Calculated properties

* β-silicon nitride (P63/m, No. 176), silicon-site iron (Fe_Si), charge 0, spin 2, about Cs symmetry, nucleus: Si with 4 N at 1.73 to 1.74 Å, 3.02 Å from the atom with the most spin: DD-PBE0 on HSE06 geometries (remark: the ground state is unsure; the isotropic part lacks core polarization) isotropic ²⁹Si hyperfine coupling a -2.78 MHz, axial ²⁹Si hyperfine coupling b (A∥ = a + 2b) -0.69 MHz
* silicon-I, silver substitutional paired with a hydrogen interstitial defect (Ag_Si–H_i), charge +1, spin 1/2, about C1 symmetry, nucleus: Si with 3 Si at 2.31 to 2.38 Å and 1 Ag at 2.40 Å, 4.16 Å from the atom with the most spin: PBEsol on HSE06 geometries (remark: the isotropic part lacks core polarization) isotropic ²⁹Si hyperfine coupling a -19.0 MHz, axial ²⁹Si hyperfine coupling b (A∥ = a + 2b) -10.1 MHz
* α-quartz silica, silicon-site yttrium (Y_Si), charge +1, spin 1, about C1 symmetry, nucleus: Si with 4 O at 1.60 to 1.66 Å, 1.66 Å from the atom with the most spin: r2SCAN on HSE06 geometries (remark: a lower, rearranged state exists; the isotropic part lacks core polarization) isotropic ²⁹Si hyperfine coupling a 19.7 MHz, axial ²⁹Si hyperfine coupling b (A∥ = a + 2b) 0.61 MHz
* 4H-silicon carbide, carbon-site chlorine paired with a hydrogen interstitial defect (Cl_C–H_i), 4H polytype, charge -1, spin 1/2, on the hexagonal site of C, about C1 symmetry, nucleus: Si with 4 C at 1.88 to 1.89 Å, 2.65 Å from the atom with the most spin: DD-PBE0 on HSE06 geometries (remark: the isotropic part lacks core polarization) isotropic ²⁹Si hyperfine coupling a -32.1 MHz, axial ²⁹Si hyperfine coupling b (A∥ = a + 2b) -1.22 MHz
* sinoite (disilicon dinitride oxide), oxygen-site fluorine paired with a silicon monovacancy (F_O–V_Si), charge -1, spin 1, about C1 symmetry, nucleus: Si with 1 O at 1.62 Å and 3 N at 1.68 to 1.74 Å, 1.68 Å from the atom with the most spin: DD-PBE0 on HSE06 geometries (remark: the isotropic part lacks core polarization) isotropic ²⁹Si hyperfine coupling a 16.2 MHz, axial ²⁹Si hyperfine coupling b (A∥ = a + 2b) -1.38 MHz